Simulation summary

| Formula | Space group | System | Functional | Remark | Result |
|---|---|---|---|---|---|
| zinc-blende BAs | - | P hopping between interstitial positions, charge state -1 | r2SCAN meta-GGA | this method missed its lab check | 3D migration barrier 1.55 eV |
| La2O3 | - | Cl migration by the interstitial mechanism, hexagonal, charge -1 | RPA+ on r²SCAN's orbitals | In r2SCAN a form with the displaced host atom further from the guest, or the host further rearranged, lies up to 0.4 eV below the lowest compact form; this method missed its lab check | migration energy barrier E_m within the (0 0 1) plane 1.13 eV |
| zinc-blende BN | F4̄3m | Mo hopping between interstitial positions, charge state +2 | r2SCAN meta-GGA | - | 3D migration barrier 1.78 eV |
| La₃AgGeS₇ | P6₃ | Ag hopping between interstitial positions, ion charge: 1, path: the easiest | HSE06 on a learned potential's paths | - | migration barrier E_m 0.28 eV |
| CdTe | F-43m | Cl migration by the vacancy mechanism, zinc-blende, on Te's site, paired with a vacancy of Te, charge +3 | r2SCAN meta-GGA | The guest and the vacancy have formal charges of one sign, so they may repel, and be kept together only by the definition; The lowest form's or the saddle's largest moves, in the smaller cell and then in HSE06, add up to over 0.8 Å, so HSE06's value is less sure | 3D migration barrier 1.09 eV; highest solute-jump saddle-point energy E_sp 0.51 eV |
| AlAs | - | N hopping between interstitial positions, charge state 0, unpaired electrons: 1 | HSE06 hybrid DFT | - | 3D migration barrier 1.81 eV |
| ε-Ag3Sn | Pmmn | Ag migration by the vacancy mechanism, path: the easiest | r²SCAN on a learned potential's paths | - | migration barrier E_m 0.40 eV |
| zinc-blende ZnS | - | F hopping between interstitial positions, charge state -1 | RPA+ on r²SCAN's orbitals | this method missed its lab check | 3D migration barrier 1.33 eV |